First-principles data

DFT-r2SCAN gives NTa2Zr in P4/nmm a bulk modulus of 216 GPa.
r²SCAN+U gives MnSi2(P2O7)3 in P21/c a bulk modulus of 80 GPa.
DFT-r2SCAN gives Ge3Pt4 in I-43d a bulk modulus of 92 GPa.
DFT-r2SCAN gives Al2Ca4Sb2Se3 in P-3m1 a bulk modulus of 51 GPa.
DFT-r2SCAN gives CoO4Ta in I4_1md a bulk modulus of 246 GPa.
DFT-r2SCAN gives Ba4CoNbO12Ta2 in R-3m a bulk modulus of 143 GPa.
DFT-r2SCAN predicts that Al4BaRh in Pmma has a bulk modulus of 59 GPa.
DFT-r2SCAN gives dysprosia (Dy2O3) in Pbcn a bulk modulus of 164 GPa. As measured, Dy2O3 (Mn2O3 type, Ia-3) has a bulk modulus of 150.62 GPa (polycrystal, 298 K, adiabatic, resonance).